Simulation summary

crystal & symmetry & system & method & calculated band-gap energy [eV] & measured \\
\hline
Cs2RbAuC4N4 & #9 & - & HSE06 & 5.41 & - \\
chromium monoboride (CrB) & #63 & +2.25% shear strain between [001] and [010] & r²SCAN-L & 0.00 & unstrained CrB (orthorhombic, Bf type, Cmcm): band gap 0 eV (metallic, no gap) \\
Zr4Al5B3 & P-6m2 & - & r²SCAN & 0.00 & - \\
trigonal elemental selenium & #152 & -3% biaxial strain in the (10-10) plane & rev-vdW-DF2 & 0.49 & unstrained Se (gray, helical chains, P3121): band gap 1.84 eV \\
Cs2LiInF6 & #164 & +0.75% shear strain between [11-20] and [0001] & HSE06 & 7.73 & - \\
ZnAlSbTe & #160 & +1% uniaxial strain along [1-100] & LC-ωPBE & 6.31 & - \\
rock-salt zirconium monosulfide & #225 & - & LDA & 0.00 & band gap 0 eV (NaCl type, a metal, no gap) \\
Y3CuSi2Al3 & #189 & - & PBEsol & 0.00 & - \\